Relaxed structures from a DFT study of In on Hf's site near the interface of amorphous HfO2 on amorphous InGaZn4O7

They can include metastable forms and reference structures, such as a clean host or a free molecule. Learned potentials proposed many of the starting structures, and made any amorphous part.

A periodic cell (Ga11Hf39In12O157Zn44, net moment 1 μB), relaxed in r2SCAN:
263
Lattice="11 0 0 0 11 0 0 0 26.5684" pbc="T T T"
O 7.199 0.743 0.044
O 2.971 6.744 0.598
O 10.885 7.067 0.6
In 1.811 2.566 0.755
O 9.623 9.509 0.864
O 6.521 8.889 0.95
Zn 10.94 10.966 1.034
Zn 5.699 1.802 1.102
Zn 7.3 7.089 1.126
O 1.523 4.551 1.311
O 1.677 9.968 1.26
O 6.148 5.514 1.406
O 4.984 10.982 1.361
Zn 2.516 8.346 1.638
In 7.847 10.427 1.607
O 0.138 1.743 1.946
Zn 4.408 6.149 1.887
Zn 3.167 0.098 1.984
Zn 10.115 7.973 2.174
O 2.789 1.938 2.518
O 8.952 4.07 2.636
Zn 5.304 9.275 2.58
O 5.736 2.837 2.699
Zn 6.978 4.27 2.661
O 8.679 0.825 2.842
Ga 9.598 2.401 2.805
O 8.389 7.239 2.778
O 4.054 7.861 2.801
Zn 1.515 5.149 3.125
O 3.571 5.417 3.533
O 0.157 6.5 3.621
O 6.885 9.927 3.583
Zn 1.171 1.86 3.744
In 3.916 3.266 3.691
O 10.195 9.166 3.878
O 4.003 10.548 3.863
In 9.076 5.693 4.099
Zn 9.706 0.062 4.394
Zn 5.734 0.34 4.386
O 1.832 3.622 4.391
Zn 8.114 8.645 4.39
O 2.166 8.384 4.525
O 10.242 2.021 4.58
O 7.122 4.86 4.576
Ga 3.574 7.015 4.624
Ga 0.371 7.995 4.729
O 1.443 0.353 5.063
O 5.011 2.115 5.117
Ga 2.79 10.049 5.117
Zn 6.434 3.362 5.5
O 8.272 7.193 5.649
O 5.091 7.438 5.587
Zn 1.101 4.71 5.856
O 10.097 5.005 5.855
Zn 6.531 6.158 6.027
O 8.863 10.464 6.039
Zn 9.646 3.101 6.132
O 2.466 6.144 6.191
O 5.994 10.889 6.373
O 0.108 7.965 6.546
Ga 1.185 1.358 6.592
O 7.821 2.455 6.73
Zn 5.389 9 6.701
Zn 4.661 1.321 6.822
O 3.336 9.514 6.843
Ga 7.681 0.539 6.931
O 0.556 3.043 6.93
O 5.404 4.571 6.866
In 9.492 6.605 7.311
Zn 10.184 9.625 7.253
O 2.847 1.16 7.442
Zn 3.743 5.323 7.481
Zn 2.026 7.717 7.5
O 0.099 0.334 7.68
O 7.688 5.535 7.988
O 6.362 8.361 8.31
In 6.62 3.688 8.421
O 5.257 2.069 8.523
Ga 2.689 10.492 8.452
O 7.701 0.301 8.742
Zn 0.681 3.918 8.71
O 10.721 5.604 8.722
O 9.414 8.454 8.69
O 3.514 6.922 8.81
O 1.502 9.115 8.812
O 2.649 4.187 8.88
Zn 3.313 2.378 9.217
Ga 0.254 0.952 9.418
Zn 4.654 8.386 9.415
Zn 5.756 0.588 9.646
In 6.769 6.488 9.587
O 4.219 10.28 9.581
O 10.708 2.628 9.804
In 7.721 9.376 9.772
O 2.048 0.79 9.851
O 5.38 4.923 10.031
In 10.954 8.968 10.247
Zn 8.294 1.361 10.439
O 7.39 3.128 10.412
In 3.322 5.544 10.442
O 10.116 10.912 10.376
Ga 10.308 5.929 10.459
O 6.074 8.025 10.825
O 8.456 6.135 10.871
O 4.091 2.107 11.043
O 0.549 7.149 11.043
O 6.922 0.003 11.1
Zn 5.589 3.372 11.357
O 8.956 8.884 11.47
In 3.335 10.99 11.528
Zn 8.439 4.28 11.627
O 10.44 4.562 11.716
Zn 10.783 2.629 11.765
O 1.589 9.812 11.921
O 2.314 4.609 12.07
O 3.72 6.934 12.058
Zn 2.056 7.968 12.156
O 9.103 1.598 12.311
Zn 9.451 10.623 12.252
Zn 2.75 2.672 12.389
Zn 8.324 7.406 12.525
Ga 5.188 7.964 12.541
O 4.734 9.751 12.578
O 1.029 1.817 12.966
Zn 6.402 10.785 12.954
Zn 0.587 5.433 13.069
O 5.148 4.014 13.168
O 6.567 7.051 13.394
O 3.728 0.933 13.471
O 8.18 4.097 13.547
Zn 3.481 5.094 13.635
Zn 1.052 10.855 13.686
O 6.547 1.616 13.804
O 1.402 7.106 13.758
Ga 8.281 2.264 13.881
Zn 6.482 5.111 13.936
O 9.551 6.657 13.859
O 10.212 9.958 13.899
Zn 10.75 8.101 14.338
O 7.179 9.605 14.312
O 2.951 3.197 14.383
O 10.933 4.248 14.618
Zn 4.087 10.256 14.598
Hf 4.808 2.231 14.69
O 4.535 8.211 14.724
O 2.188 9.712 14.869
Hf 1.135 2.671 14.984
O 9.318 1.516 15.209
Hf 9.255 5.227 15.289
Hf 2.597 7.698 15.396
Hf 8.77 10.303 15.42
O 3.107 5.74 15.453
Hf 6.525 7.853 15.531
O 0.981 0.837 15.615
O 7.239 5.885 15.585
O 4.777 0.689 16.042
O 5.087 3.759 16.065
O 0.658 7.905 16.148
O 8.48 8.324 16.126
O 8.163 3.734 16.215
O 7.557 0.435 16.605
O 10.275 9.954 16.681
O 1.847 3.275 16.802
Hf 1.327 10.226 16.858
O 5.385 6.573 17.021
O 5.896 9.1 17.047
O 9.76 5.977 17.063
Hf 3.37 4.626 17.157
O 2.924 8.755 17.156
Hf 8.731 2.069 17.25
Hf 6.582 4.713 17.358
Hf 10.143 7.956 17.5
Hf 5.841 0.071 17.695
O 10.255 3.465 18.05
O 1.964 0.629 18.098
Hf 4.472 7.931 18.186
O 10.146 0.993 18.326
O 2.958 6.234 18.349
O 7.271 2.905 18.375
Hf 0.925 2.237 18.502
O 4.886 4.287 18.519
O 7.676 5.859 18.74
O 0.461 9.25 18.663
O 8.777 8.663 18.927
O 4.699 9.897 18.996
O 7.468 0.323 19.082
Hf 9.588 5.08 19.142
O 5.091 1.515 19.249
O 2.32 3.793 19.183
O 0.154 6.632 19.163
Hf 9.316 10.613 19.625
O 5.547 7.352 19.85
Hf 4.162 3.252 20.116
Hf 1.788 5.655 20.07
Hf 7.628 7.571 20.184
Hf 7.21 2.045 20.382
O 8.674 3.628 20.448
O 0.688 1.907 20.487
Hf 1.108 8.891 20.466
Hf 4.388 0.017 20.606
O 10.965 4.601 20.699
O 2.659 7.525 20.7
O 2.438 10.355 20.764
O 8.974 1.158 20.922
O 8.957 6.348 20.902
O 5.89 3.533 21.104
O 10.851 10.384 21.079
O 3.372 1.71 21.26
O 3.434 4.885 21.299
O 8.361 9.525 21.29
O 6.167 0.562 21.517
Hf 10.142 2.739 21.516
Hf 4.659 7.392 21.725
O 4.835 9.417 21.816
Hf 1.627 0.781 22.036
O 10.923 7.939 21.99
O 6.769 7.839 22.075
O 1.301 5.827 22.348
Hf 10.108 5.877 22.478
Hf 6.763 9.916 22.544
O 7.639 2.54 22.779
O 1.487 2.941 22.8
O 5.55 5.974 22.915
O 10.77 1.114 23.035
Hf 6.408 4.139 23
Hf 9.957 9.96 22.956
O 1.346 9.731 23.127
O 10.164 3.926 23.197
Hf 2.664 4.459 23.186
O 8.162 5.516 23.44
Hf 1.434 7.649 23.416
O 3.465 7.662 23.361
O 4.474 3.521 23.611
O 8.217 10.933 23.631
O 8.849 8.333 23.803
O 2.643 0.718 23.892
Hf 7.082 7.16 24.174
O 6.186 8.995 24.347
O 10.806 6.659 24.399
O 5.569 0.868 24.556
Hf 7.623 1.581 24.627
Hf 0.246 2.565 24.555
O 2.45 5.821 24.736
Hf 3.955 2.012 24.899
O 10.652 9.862 24.916
O 6.984 3.693 25.032
Zn 8.941 4.307 24.983
O 9.357 2.212 25.245
O 2.15 3.223 25.235
Hf 1.85 10.324 25.24
Hf 3.764 7.42 25.379
O 1.621 8.211 25.356
O 5.516 6.474 25.488
O 10.772 4.285 25.739
Hf 9.896 8.136 25.652
O 3.739 9.402 25.734
O 8.191 7.057 25.948
O 0.718 0.998 25.963
In 5.654 10.212 26.004
Zn 5.73 4.615 26.258
Hf 1.052 5.717 26.296
O 2.96 0.871 26.451
O 4.662 3.006 26.524

A periodic cell (Ga11Hf39In12O157Zn44, charge +1), relaxed in HSE06:
263
Lattice="11 0 0 0 11 0 0 0 26.5684" pbc="T T T"
O 7.056 0.706 0.138
O 2.95 6.688 0.568
O 10.874 7.056 0.596
O 4.327 0.377 0.765
In 1.757 2.501 0.769
O 9.572 9.508 0.885
Zn 5.697 1.93 0.991
Zn 10.903 10.962 0.963
Zn 7.212 7.165 1.136
O 6.304 9.022 1.077
O 1.493 4.503 1.308
O 1.688 9.97 1.263
O 6.112 5.545 1.409
Zn 2.492 8.307 1.54
In 7.816 10.405 1.647
Zn 4.333 6.071 1.891
O 0.066 1.715 1.962
Zn 10.07 7.937 2.18
Zn 3.033 10.989 2.271
O 2.729 1.887 2.525
O 5.664 2.807 2.661
O 8.888 4.049 2.661
Zn 6.906 4.265 2.663
Ga 9.534 2.381 2.815
O 8.331 7.256 2.79
O 3.943 7.784 2.807
O 8.577 0.829 2.883
Zn 5.368 8.964 2.927
Zn 1.457 5.117 3.111
O 3.541 5.353 3.545
O 0.113 6.493 3.627
O 6.872 9.901 3.642
In 3.864 3.222 3.689
Zn 1.094 1.865 3.756
O 10.172 9.157 3.903
O 4.048 10.456 3.863
In 9.012 5.683 4.102
Zn 9.655 0.062 4.402
O 1.79 3.601 4.375
Zn 5.749 0.337 4.451
Zn 8.173 8.67 4.487
O 10.202 1.991 4.583
O 7.059 4.852 4.562
O 2.137 8.377 4.575
Ga 3.496 6.947 4.658
Ga 0.346 7.975 4.746
O 1.511 0.369 5.063
O 4.988 2.112 5.112
Ga 2.792 10.015 5.162
Zn 6.413 3.365 5.547
O 5.059 7.475 5.506
O 8.235 7.152 5.671
Zn 1.058 4.682 5.844
O 10.051 4.98 5.839
Zn 6.464 6.165 5.985
O 8.809 10.428 6.035
Zn 9.627 3.073 6.146
O 2.441 6.104 6.165
O 5.959 10.876 6.402
Ga 1.198 1.341 6.607
O 0.071 7.935 6.558
O 7.798 2.425 6.727
Zn 4.654 1.338 6.845
Zn 5.319 8.949 6.802
Ga 7.647 0.519 6.949
O 0.549 3.025 6.927
O 5.399 4.588 6.888
O 3.328 9.514 6.874
In 9.458 6.565 7.318
Zn 10.152 9.612 7.253
O 2.846 1.141 7.458
Zn 3.715 5.313 7.498
Zn 1.988 7.698 7.544
O 0.074 0.331 7.661
O 7.691 5.508 8.049
O 6.266 8.323 8.386
O 5.252 2.086 8.542
In 6.595 3.713 8.464
Ga 2.689 10.484 8.497
O 7.67 0.274 8.748
Zn 0.66 3.913 8.712
O 10.719 5.612 8.719
O 9.345 8.447 8.674
O 3.471 6.904 8.752
O 1.46 9.135 8.822
O 2.629 4.185 8.917
Zn 3.296 2.376 9.238
Ga 0.252 0.942 9.404
Zn 5.742 0.573 9.642
In 6.776 6.508 9.611
Zn 4.573 8.322 9.643
O 4.202 10.266 9.634
O 2.04 0.801 9.845
O 10.701 2.613 9.8
In 7.676 9.378 9.81
O 5.375 4.958 10.059
In 10.862 8.958 10.186
O 7.378 3.137 10.431
In 3.32 5.576 10.431
O 10.109 10.917 10.359
Zn 8.285 1.365 10.451
Ga 10.311 5.939 10.457
O 8.472 6.125 10.878
O 6.222 8.06 10.898
O 0.514 7.196 11.021
O 6.922 0.032 11.107
O 4.067 2.134 11.064
Zn 5.574 3.384 11.374
O 8.976 8.9 11.463
In 3.347 0.028 11.562
Zn 8.477 4.279 11.624
O 3.738 7.335 11.586
O 10.499 4.576 11.703
Zn 10.786 2.628 11.757
O 1.6 9.929 11.986
Zn 2.01 8.059 12.093
O 2.443 4.727 12.155
O 9.119 1.603 12.318
Zn 9.502 10.626 12.25
Zn 2.763 2.722 12.427
Zn 8.308 7.417 12.506
Ga 5.186 8.023 12.565
O 4.769 9.818 12.622
O 1.044 1.891 12.987
Zn 6.441 10.815 12.968
Zn 0.622 5.457 13.073
O 5.168 4.003 13.21
O 6.545 7.044 13.394
O 3.75 0.979 13.487
O 8.213 4.101 13.546
O 1.457 7.15 13.71
Zn 1.067 10.879 13.72
O 6.581 1.623 13.842
Zn 3.512 4.985 13.811
Ga 8.308 2.272 13.887
Zn 6.523 5.113 13.927
O 9.553 6.674 13.855
O 10.216 9.972 13.919
Zn 10.762 8.107 14.314
O 7.198 9.599 14.322
O 2.952 3.173 14.454
O 10.957 4.285 14.629
O 4.523 8.154 14.646
Zn 4.093 10.274 14.595
Hf 4.834 2.221 14.715
O 2.22 9.735 14.913
Hf 1.112 2.674 15.008
O 9.336 1.54 15.224
Hf 9.267 5.246 15.289
Hf 2.592 7.709 15.383
Hf 8.782 10.296 15.439
O 3.073 5.748 15.523
Hf 6.539 7.854 15.518
O 0.972 0.834 15.62
O 7.254 5.892 15.586
O 4.799 0.685 16.051
O 5.08 3.772 16.087
O 0.652 7.909 16.122
O 8.485 8.328 16.138
O 8.172 3.754 16.224
O 7.581 0.439 16.622
O 10.282 9.952 16.706
O 1.823 3.265 16.829
Hf 1.334 10.225 16.866
O 5.41 6.583 17.02
O 5.875 9.107 17.012
O 9.765 5.981 17.072
Hf 8.751 2.086 17.245
Hf 3.358 4.601 17.199
O 2.928 8.73 17.157
Hf 6.582 4.719 17.351
Hf 10.155 7.955 17.502
Hf 5.858 0.065 17.696
O 1.96 0.627 18.106
O 10.261 3.462 18.056
Hf 4.484 7.932 18.174
O 10.146 1.001 18.346
O 7.278 2.898 18.367
O 2.971 6.225 18.374
Hf 0.925 2.231 18.52
O 4.896 4.287 18.533
O 0.486 9.228 18.663
O 7.684 5.862 18.753
O 8.79 8.657 18.94
O 4.717 9.893 18.994
O 7.464 0.304 19.099
Hf 9.597 5.076 19.147
O 2.338 3.789 19.181
O 0.158 6.617 19.164
O 5.091 1.517 19.25
Hf 9.315 10.615 19.635
O 5.552 7.356 19.846
Hf 4.174 3.251 20.123
Hf 1.796 5.669 20.054
Hf 7.636 7.542 20.16
Hf 7.217 2.047 20.361
O 0.707 1.914 20.516
O 8.677 3.625 20.451
Hf 1.123 8.905 20.471
Hf 4.395 0.022 20.599
O 10.968 4.589 20.7
O 2.66 7.532 20.701
O 2.451 10.363 20.787
O 8.973 1.163 20.923
O 8.968 6.34 20.906
O 5.906 3.534 21.102
O 10.87 10.394 21.083
O 3.39 1.709 21.28
O 3.426 4.887 21.288
O 8.405 9.545 21.312
O 6.169 0.573 21.509
Hf 10.141 2.735 21.518
Hf 4.67 7.42 21.713
O 4.843 9.43 21.82
O 6.784 7.862 22.049
O 10.933 7.957 21.998
Hf 1.643 0.789 22.053
O 1.288 5.837 22.334
Hf 10.114 5.862 22.473
Hf 6.785 9.933 22.511
O 7.643 2.542 22.787
O 1.516 2.926 22.857
O 5.582 6.002 22.896
O 10.781 1.104 23.046
Hf 6.426 4.168 22.98
Hf 9.968 9.957 22.95
Hf 2.65 4.482 23.145
O 10.171 3.912 23.195
O 1.362 9.736 23.154
O 3.448 7.614 23.346
Hf 1.418 7.646 23.422
O 8.174 5.525 23.452
O 4.478 3.575 23.571
O 8.22 10.926 23.643
O 8.87 8.321 23.796
O 2.64 0.729 23.945
Hf 7.101 7.188 24.145
O 6.213 9.021 24.314
O 10.799 6.645 24.405
O 5.578 0.899 24.552
Hf 7.606 1.592 24.584
Hf 0.248 2.499 24.596
O 2.421 5.787 24.729
Hf 3.971 2.086 24.845
Zn 8.957 4.256 24.948
O 10.658 9.844 24.93
O 6.985 3.704 25.007
Hf 1.855 10.309 25.238
O 9.331 2.184 25.258
O 2.154 3.152 25.309
Hf 3.742 7.379 25.355
O 1.62 8.198 25.359
O 5.529 6.521 25.464
O 10.774 4.242 25.733
Hf 9.89 8.132 25.651
O 3.739 9.353 25.696
In 5.634 10.195 25.932
O 0.766 0.978 26.006
O 8.125 7.192 25.984
Zn 5.76 4.687 26.216
Hf 1.03 5.677 26.294
O 4.662 3.114 26.44
O 3.247 0.822 26.488

A periodic cell (Ga11Hf39In12O157Zn44, net moment 1 μB), relaxed in HSE06:
263
Lattice="11 0 0 0 11 0 0 0 26.5684" pbc="T T T"
O 7.189 0.722 0.034
O 2.971 6.746 0.588
O 10.889 7.069 0.581
In 1.839 2.585 0.757
O 6.539 8.876 0.934
O 9.628 9.496 0.852
Zn 5.647 1.776 1.112
Zn 7.302 7.07 1.108
Zn 10.974 10.939 1.077
O 1.526 4.556 1.292
O 6.138 5.503 1.388
O 1.682 9.958 1.354
O 4.98 10.954 1.371
In 7.847 10.414 1.579
Zn 2.526 8.331 1.652
O 0.169 1.757 1.922
Zn 4.408 6.15 1.895
Zn 3.176 0.083 2.032
Zn 10.113 7.958 2.168
O 2.809 1.942 2.503
O 8.95 4.048 2.634
Zn 5.322 9.268 2.573
O 5.718 2.854 2.677
Zn 6.975 4.267 2.652
O 8.744 0.79 2.774
Ga 9.617 2.389 2.776
O 8.399 7.198 2.767
O 4.063 7.856 2.812
Zn 1.53 5.138 3.113
O 3.579 5.404 3.532
O 0.161 6.479 3.629
O 6.912 9.92 3.57
Zn 1.18 1.854 3.738
In 3.925 3.253 3.692
O 10.19 9.138 3.887
O 4.005 10.531 3.9
In 9.081 5.665 4.092
Zn 8.121 8.601 4.35
Zn 9.682 0.051 4.375
Zn 5.73 0.285 4.427
O 1.845 3.61 4.374
O 2.162 8.372 4.541
O 10.238 2.012 4.55
O 7.127 4.848 4.566
Ga 3.569 7.001 4.63
Ga 0.371 7.972 4.735
O 1.458 0.36 5.068
O 5.025 2.117 5.112
Ga 2.78 10.034 5.133
Zn 6.446 3.361 5.519
O 8.275 7.169 5.641
O 5.076 7.432 5.6
Zn 1.101 4.689 5.838
O 10.091 4.987 5.846
Zn 6.521 6.155 5.995
O 8.861 10.504 6.039
Zn 9.655 3.075 6.116
O 2.462 6.122 6.164
O 5.982 10.877 6.403
Ga 1.204 1.341 6.605
O 0.099 7.956 6.551
O 7.823 2.45 6.741
Zn 4.669 1.343 6.826
Zn 5.333 8.966 6.787
Ga 7.665 0.541 6.943
O 0.564 3.025 6.924
O 5.421 4.57 6.88
O 3.306 9.505 6.864
Zn 10.159 9.626 7.221
In 9.484 6.583 7.297
O 2.862 1.144 7.448
Zn 3.752 5.343 7.467
Zn 2.038 7.724 7.508
O 0.125 0.312 7.687
O 7.697 5.534 8.02
In 6.622 3.709 8.438
O 6.288 8.347 8.388
O 5.266 2.088 8.535
Ga 2.694 10.486 8.483
O 7.686 0.288 8.747
Zn 0.675 3.922 8.7
O 10.714 5.612 8.717
O 9.359 8.461 8.657
O 3.509 6.908 8.752
O 2.642 4.193 8.91
O 1.504 9.114 8.852
Zn 3.316 2.385 9.22
Ga 0.275 0.949 9.416
Zn 5.755 0.573 9.625
In 6.776 6.516 9.591
Zn 4.585 8.335 9.627
O 4.214 10.274 9.625
O 2.063 0.808 9.846
O 10.719 2.621 9.798
In 7.683 9.384 9.796
O 5.39 4.962 10.056
In 10.868 8.958 10.158
Zn 8.29 1.368 10.444
O 7.391 3.143 10.419
In 3.335 5.577 10.418
O 10.131 10.921 10.367
Ga 10.308 5.943 10.451
O 8.468 6.129 10.868
O 6.22 8.059 10.894
O 0.5 7.204 11.027
O 6.927 0.035 11.102
O 4.074 2.146 11.06
Zn 5.581 3.393 11.36
In 3.358 0.036 11.549
O 8.974 8.903 11.451
Zn 8.473 4.287 11.619
O 3.734 7.325 11.599
O 10.493 4.583 11.702
Zn 10.784 2.636 11.754
O 1.615 9.939 11.994
O 2.443 4.732 12.148
Zn 2.009 8.066 12.079
Zn 9.508 10.624 12.244
O 9.119 1.605 12.314
Zn 2.763 2.728 12.414
Zn 8.305 7.422 12.494
Ga 5.187 8.023 12.555
O 4.774 9.821 12.617
O 1.044 1.899 12.981
Zn 6.445 10.817 12.961
Zn 0.627 5.462 13.063
O 5.169 4.009 13.205
O 6.546 7.05 13.391
O 3.75 0.982 13.481
O 8.209 4.103 13.541
O 1.456 7.155 13.7
Zn 1.071 10.884 13.714
O 6.577 1.626 13.838
Zn 3.51 4.989 13.806
Ga 8.304 2.274 13.88
Zn 6.519 5.12 13.926
O 9.543 6.677 13.852
O 10.215 9.973 13.916
Zn 10.759 8.107 14.307
O 7.199 9.604 14.322
O 2.95 3.176 14.443
O 10.952 4.288 14.621
O 4.525 8.158 14.642
Zn 4.094 10.278 14.585
Hf 4.83 2.228 14.712
O 2.221 9.741 14.911
Hf 1.112 2.68 15.002
O 9.324 1.539 15.221
Hf 9.261 5.248 15.284
Hf 2.594 7.712 15.372
Hf 8.784 10.298 15.442
O 3.065 5.751 15.522
Hf 6.539 7.859 15.517
O 0.967 0.84 15.612
O 7.248 5.897 15.585
O 4.796 0.688 16.045
O 5.067 3.776 16.084
O 0.652 7.904 16.11
O 8.486 8.33 16.137
O 8.161 3.757 16.218
O 7.578 0.432 16.628
O 10.287 9.948 16.705
O 1.818 3.278 16.822
Hf 1.337 10.222 16.862
O 5.395 6.577 17.017
O 5.875 9.103 17.014
O 9.765 5.98 17.065
O 2.932 8.725 17.145
Hf 8.734 2.091 17.244
Hf 3.349 4.617 17.21
Hf 6.575 4.719 17.355
Hf 10.165 7.949 17.503
Hf 5.847 0.065 17.698
O 10.244 3.463 18.047
O 1.949 0.635 18.093
Hf 4.481 7.926 18.175
O 10.123 0.996 18.338
O 7.26 2.89 18.363
O 2.97 6.231 18.4
Hf 0.907 2.235 18.505
O 4.885 4.282 18.534
O 0.519 9.202 18.643
O 7.675 5.859 18.741
O 8.802 8.651 18.939
O 4.703 9.892 18.986
O 7.436 0.297 19.105
Hf 9.576 5.079 19.147
O 2.318 3.79 19.18
O 0.148 6.608 19.166
O 5.087 1.509 19.254
Hf 9.284 10.615 19.629
O 5.551 7.364 19.852
Hf 4.156 3.246 20.127
Hf 1.775 5.648 20.09
Hf 7.63 7.571 20.19
Hf 7.191 2.035 20.38
O 8.66 3.613 20.438
O 0.668 1.908 20.487
Hf 1.104 8.891 20.472
Hf 4.384 0.009 20.6
O 10.944 4.59 20.702
O 2.629 7.512 20.749
O 2.432 10.354 20.754
O 8.951 1.15 20.925
O 8.945 6.335 20.905
O 5.881 3.517 21.113
O 10.83 10.37 21.062
O 3.361 1.699 21.243
O 3.416 4.862 21.306
O 8.343 9.517 21.289
O 6.148 0.558 21.526
Hf 10.118 2.729 21.513
Hf 4.66 7.389 21.725
O 4.832 9.411 21.809
Hf 1.615 0.783 22.017
O 10.916 7.919 21.985
O 6.761 7.837 22.08
O 1.285 5.8 22.351
Hf 10.096 5.868 22.479
Hf 6.749 9.912 22.55
O 7.631 2.534 22.787
O 1.48 2.924 22.798
O 5.554 5.962 22.896
Hf 9.944 9.95 22.948
O 10.766 1.103 23.028
Hf 6.404 4.126 23.006
O 1.34 9.711 23.094
O 10.157 3.914 23.192
Hf 2.652 4.443 23.192
O 8.155 5.503 23.444
Hf 1.436 7.626 23.395
O 3.469 7.649 23.358
O 4.459 3.508 23.611
O 8.21 10.925 23.628
O 2.652 0.695 23.846
O 8.84 8.331 23.801
Hf 7.072 7.153 24.17
O 10.807 6.66 24.39
O 6.181 8.989 24.352
Hf 0.23 2.572 24.542
O 5.556 0.858 24.567
Hf 7.615 1.568 24.637
O 2.445 5.819 24.726
Hf 3.936 1.992 24.876
O 10.659 9.845 24.893
O 6.966 3.674 25.034
Zn 8.925 4.298 24.991
O 9.353 2.202 25.243
O 2.13 3.222 25.219
Hf 1.845 10.303 25.173
O 1.633 8.205 25.327
Hf 3.758 7.423 25.372
O 5.504 6.462 25.468
Hf 9.887 8.131 25.645
O 10.765 4.285 25.728
O 3.732 9.407 25.718
O 0.744 0.968 25.942
O 8.197 7.032 25.929
In 5.644 10.2 26.017
Zn 5.702 4.59 26.255
Hf 1.046 5.715 26.279
O 2.857 0.867 26.401
O 4.617 2.975 26.512
